With HSE06 on r²SCAN geometries, we obtain for an O atom (bonded to 1 Ga and 2 Zn; 3.18 Å from the defect) at an O vacancy holding one H (charge +1; as H on metal; the missing O was bonded to 3 In and 1 Zn; nearest metals Zn at 1.8 Å, In at 2.2 Å, In at 2.3 Å, In at 2.5 Å and Zn at 3.0 Å) in amorphous InGaZnO4 (remark: such values missed their lab check; a learned potential made the glass) a quadrupole coupling C_Q of ¹⁷O of 3.35 MHz.
Calculations on an O atom (bonded to 1 Al at 1.82 Å and 3 W at 2.19 to 2.28 Å; 1.5 Å outside the electrode's outer plane) in a stack of amorphous Al2O3 between W(110) electrodes with LAK ΔSCF on r²SCAN geometries (remark: atoms' shifts narrowly missed their lab check; one small model of the interface; the stack has a lower, rebuilt form; the shift's zero is unsure by a few tenths of an eV) yield a core-level O 1s binding-energy shift (relative to the mean line 3 to 5.5 Å from the metal in the amorphous Al2O3) of -0.62 eV.
Calculations on gaseous YCl3(OMe2) (name: trichloro(dimethyl ether)yttrium) with ωB97M-V//ωB97X-D3(BJ) (remark: not checked against measurements) yield a vertical ionization energy of 10.92 eV, an adiabatic ionization energy of 9.82 eV, an adiabatic electron affinity of 0.38 eV and an anion vertical detachment energy of 1.12 eV.
With LAK on r²SCAN geometries, we obtain for Tl-substituted R3m InGaZnO4 (In-site fraction 6.25%, dopant density 7.7×10²⁰ cm⁻³) (non-SOC calculation, crystal with distinct Ga and Zn layers, ordered array of charge-neutral dopants, undoped lattice constants from r2SCAN) (remark: not checked against measurements) a number of free carriers per dopant in the host's bands of 0.00.
With r²SCAN+rVV10//rev-vdW-DF2, we obtain for the reaction Ru(Me-amd)2(CO)* → Ru(Me-amd)(CO)* + Me-amd* on Ru(10-11) (Me-amd: N,N'-dimethylacetamidinate) (remark: this method puts whole depositions too far uphill; close to its periodic image, so may depend on the cell's size) a reaction energy (each species adsorbed separately) of -0.67 eV.
With r²SCAN ΔSCF on r²SCAN+rVV10 geometries, we obtain for an O atom (in Cl3H2HfO2Y; bonded to 2 H and Y) of the adsorbed product of the step Y-O-H* + HfCl4 → Y-O-HfCl3* + HCl (earlier: YCp3 binds at O-H and loses Cp as CpH, then H2O replaces the grafted group's Cp with OH, releasing CpH (twice)) on α-cristobalite SiO2(101) with 4.9 Q³ silanols/nm² (surface coverage 0.61 nm⁻²) (remark: not checked against measurements; one OH had gained or lost an atom beforehand, which the equation doesn't show; the product may have lower forms) a core-level O 1s binding-energy shift (relative to O bonded to 2 H in gaseous H2O) of -0.04 eV, an initial-state part of the O 1s shift (relative to O bonded to 2 H in gaseous H2O) of 1.45 eV and a final-state (screening) part of the O 1s shift (relative to O bonded to 2 H in gaseous H2O) of -1.49 eV.
Calculations on the reaction AsH2* → AsH* + H* (decomposition of an adsorbed fragment; the group's H moves to a surface As atom that is three or more bonds from its site, and its As atom bonds to a surface Ga atom that is two bonds from its site) at a threefold atom at the trench's edge and the dimer atom that it bears (Ga-AsH2 and As-H) on β2(2×4) GaAs (001) slab with an otherwise bare surface (in-plane supercell area 2.55 nm²) with rev-vdW-DF2//r²SCAN+rVV10 (remark: not checked against measurements) yield a reaction energy of 0.58 eV.
With r²SCAN+rVV10, we obtain for the reaction H2 → H* + H* on bare CoSi2(111), ending in a Si-Co-Si trilayer (1.10 nm² cell) (remark: not checked against measurements) a reaction energy (from the separated reactants to the adsorbed products) of -0.82 eV.
Calculations on gaseous Al(vinyl)⁺ (doublet, cation of: vinylaluminium) with ωB97X-D3(BJ) yield a zero-point energy of 1.115 eV, a lowest harmonic wavenumber of 206 cm-1 and a highest harmonic wavenumber of 3226 cm-1.
Calculations on Hf0.5Zr0.5O2 in the polar orthorhombic Pca2_1 structure with Al replacing 6.25% and Y replacing 6.25% of the cations, charge-balanced by vacancies on 3.12% of the O sites (σ = 0, Hf14Zr14Al2Y2O62 SQS (one configuration), lowest path found for P reversal of 32 f.u., no constraint on the path) with LDA (remark: not checked against measurements) yield a switching barrier of 45.5 meV per formula unit.
With ωB97M-V/SMD//B3LYP-D4, we obtain for the aqueous cleavage of the Zn-O bond of Zn(OH)(H2O)2-OSn(OH)3 (a cluster model of an oxide of In, Ga, Zn or Sn, such as IGZO or ITO) by HF with H3O⁺ (1 M pre-complexed etchant, +3 explicit H2O, new metal-ligand bond forms first) (remark: this method missed its lab check; includes the metal's uptake of water; the metal may hold too few waters; forms with a further bridge, which can be much lower, were left out) a Gibbs energy of the reactant complex relative to the separated reactants (25 °C) of -109.4 kJ/mol, a Gibbs energy of the first transition state relative to the separated reactants (Zn-F forms, 25 °C) of -106.2 kJ/mol, a Gibbs energy of the first intermediate relative to the separated reactants (with the bond whole and a new group other than water on the metal, 25 °C) of -129.1 kJ/mol, a Gibbs energy of the second transition state relative to the separated reactants (H transfer, 25 °C) of -111.1 kJ/mol, a Gibbs energy of the second intermediate relative to the separated reactants (with the bond whole and a new group other than water on the metal, 25 °C) of -126.1 kJ/mol and a Gibbs energy of the product complex relative to the separated reactants (25 °C) of -114.9 kJ/mol.
Calculations on Hf0.5Zr0.5O2:La (Pca2₁, 6.25% cation-site substitution, 1.56% of O sites vacant for charge balance) (+3% biaxial strain relative to the polar phase's (001) plane, lowest-energy orientation for this phase, one Hf15Zr15La2O63 SQS cell) with r²SCAN+rVV10 yield an effective coordination number of La of 6.5, a mean bond length of La of 2.411 Å, an effective coordination number of Hf of 6.4, a mean bond length of Hf of 2.138 Å, an effective coordination number of Zr of 6.2 and a mean bond length of Zr of 2.145 Å.